Calculations on electron self-trapping in trigonal CaCu2S2 (space group P-3m1) with DFT-r2SCAN (remark: no self-trapped carrier was found) yield a polaron binding energy of 0.00 eV.

With r2SCAN+U, we obtain for the (010) surface of SnVO(PO4) (space group P-1) (ending in half a plane of O over V) a surface formation energy of 0.8 J m⁻².

With DFT-r2SCAN, we obtain for the (100) surface of Cr4Al11 (space group P-1) (ending in half a plane of Al over Al and 2 Al) a vacuum work function of 4.3 eV.

With DFT-r2SCAN, we obtain for C on La's site in hexagonal La2O3 (space group P-3m1) (remark: C_La(-3) can rearrange into a lower defect; C_La can rearrange into a lower defect; the host may rearrange around C_La(-3)) a metastable (3−/2−) thermodynamic transition level above the valence band edge of 3.15 eV.

With r2SCAN+rVV10, we obtain for a (110)-oriented tetragonal Y5Bi4Se surface (space group I4/m) (Bi-terminated, with Y beneath and, on the other side, YBi-terminated, with YBi beneath) an average surface energy of 0.94 J m⁻² and an average isotropic surface stress (positive = tensile) of 0.9 N/m.

With r2SCAN+rVV10 with HSE06 band edges, we obtain for interstitial H in CsAgCl2 (space group Cmcm) (in the growth that favours it most) (remark: further charges may be stable) a ΔE_f(q = +1) with the Fermi energy at the VBM of 0.21 eV and a ΔE_f(q = -1) with the Fermi energy at the VBM of 4.12 eV.

With DFT-r2SCAN, we obtain for a (201)-oriented tetragonal CuO surface (space group P4_2/mmc) (O-terminated, with Cu beneath, from the bulk band edges) a valence band maximum below the vacuum level of 5.9 eV. Measurements on CuO (monoclinic, C2/c) find an ionisation energy of 5.42 eV.

Calculations on the (10-1) surface of LiSr2ReN4 (space group P21/m) (ending in Li over Sr) with DFT-r2SCAN yield an isotropic surface stress f (tensile positive) of 0.9 N/m.

Calculations on a (101)-oriented tetragonal GdZnAsO surface (space group P4/nmm) (As-terminated, with ZnO beneath) with DFT-r2SCAN yield a local magnetic moment of the topmost Gd atoms of 6.84 μB.

Calculations on Na2PdF6 (space group P321) with DFT-r2SCAN yield an atomic volume of 14 Å3/atom.

Calculations on orthorhombic CaAu2SnS4 (space group I222) with DFT-HSE06 yield a computed single-layer band gap of 3.47 eV.

With r2SCAN+rVV10, we obtain for a random substitutional alloy of TixZr1−xS2 (x = 0.897) (space group P-3m1) a mean nearest-neighbour Ti–S distance of 2.42 Å and a mean nearest-neighbour Zr–S distance of 2.53 Å.

Calculations on a copper monovacancy (V_Cu) in orthorhombic Cu2CdGeSe2S2 (space group Fmm2) (growth conditions giving the lowest defect formation energy) with r2SCAN with HSE06 band edges yield a ΔE_f(q = 0) with the Fermi energy at the VBM of 0.86 eV and a ΔE_f(q = -1) with the Fermi energy at the VBM of 0.91 eV.

With DFT-HSE06, we obtain for a (112)-oriented tetragonal Zr3GeO8 surface (space group I-42m) (terminated by 2 O, with O beneath, from the bulk band edges) a CBM depth below vacuum of 3.4 eV.

Calculations on a selenium monovacancy (V_Se) in tetragonal La4Si2O7Se3 (space group I4_1/amd) (4a site at (0, 0.75, 0.12)) with r2SCAN with HSE06 band edges (remark: further charges may be stable) yield a no-phonon line energy for hole trapping by the defect in charge state +1 of 2.01 eV, a relaxation energy E_rel (hole capture, initial charge +1) of 0.70 eV, an average vibrational quantum for hole capture by a center of charge +1 of 40 meV, a HR factor S, lower limit (h⁺ capture, charge state +1) of 17.7, a classical barrier for nonradiative hole capture in charge state +1 of 0.61 eV and a PL band maximum ħω_max for radiative capture of a VBM hole in charge state +1 of 1.31 eV.

With DFT-HSE06, we obtain for a (01-15)-oriented rhombohedral Sr2Ca(PO4)2 surface (space group R-3m) (O-terminated, with 2 O beneath, from the bulk band edges) a valence band maximum below the vacuum level of 7.7 eV.